Calculated properties

Ru [P63/mmc, #194], free-standing (11-20) nanofilm (thickness 1.35 nm), d = 10 ML, current parallel to [0001], T = 300 K by RPBE on rescaled r2SCAN geometries (remark: not checked against measurements; functionals differ widely on its moments) → ballistic conductance divided by width (G_b/W) 18.0 G₀/nm, ballistic conductance per unit area 1.02 ×10¹⁵ S/m², (G_bal/A)/(G_bal/A)_bulk 0.618, relative conductivity σ/σ_bulk (constant-τ approximation, same τ for both) 0.337, majority-spin fraction of the ballistic conductance 50 %